Computed values

Q: What does HSE06 give for aluminum at the gallium position next to manganese at the gallium position in GaN (charge 0, spin 2, about Cs symmetry, nucleus: Mn with 4 N at 1.95 to 2.02 Å, part of the defect and with the most spin) (remark: transition-metal guests' couplings missed their lab check; the orbital term is left out, and may be large)?
A: The ⁵⁵Mn isotropic hyperfine coupling constant is -97.9 MHz and the dipolar part T of the ⁵⁵Mn hyperfine interaction (A∥ = a_iso + 2T) is 20.2 MHz.

Task: estimate the r2SCAN on HSE06 geometries result for interstitial manganese in zinc-blende Si0.5Ge0.5 (an ordered alloy, charge +1, spin 2, about C3v symmetry, nucleus: Mn with 4 Si at 2.40 to 2.52 Å and 6 Ge at 2.81 to 2.83 Å, part of the defect and with the most spin) (remark: transition-metal guests' couplings missed their lab check; the orbital term is left out, and may be large).
Answer: ⁵⁵Mn isotropic hyperfine coupling constant -59.4 MHz and dipolar part T of the ⁵⁵Mn hyperfine interaction (A∥ = a_iso + 2T) -14.8 MHz

Task: estimate the DD-PBE0 on HSE06 geometries result for Mn on La's site in hexagonal La2O3 (P-3m1) (charge -1, spin 5/2, about C3v symmetry, nucleus: Mn with 4 O at 2.08 to 2.15 Å, part of the defect and with the most spin) (remark: transition-metal guests' couplings missed their lab check; the orbital term is left out, and may be large).
Answer: ⁵⁵Mn isotropic hyperfine coupling constant -115 MHz and dipolar part T of the ⁵⁵Mn hyperfine interaction (A∥ = a_iso + 2T) -1.80 MHz